r2SCAN+rVV10 gives the AgAlSe<sub>2</sub> (110) [I-42d]/InGaP<sub>2</sub> (100) [P-4m2] [zincblende (110)] interface, coincidence cell 2 (remark: this method missed its lab check) a valence band offset E<sub>v</sub>(AgAlSe<sub>2</sub>) − E<sub>v</sub>(InGaP<sub>2</sub>) of -0.45 eV and a conduction band offset E<sub>c</sub>(AgAlSe<sub>2</sub>) − E<sub>c</sub>(InGaP<sub>2</sub>) of -0.06 eV. r2SCAN+rVV10 with HSE06 band edges gives the As<sub>2</sub>Se<sub>3</sub> (010) [P2<sub>1</sub>/c]/BaF<sub>2</sub> (110) [Fm-3m] interface a valence band offset E<sub>v</sub>(As<sub>2</sub>Se<sub>3</sub>) − E<sub>v</sub>(BaF<sub>2</sub>) of 3.27 eV and a conduction band offset E<sub>c</sub>(As<sub>2</sub>Se<sub>3</sub>) − E<sub>c</sub>(BaF<sub>2</sub>) of -3.60 eV.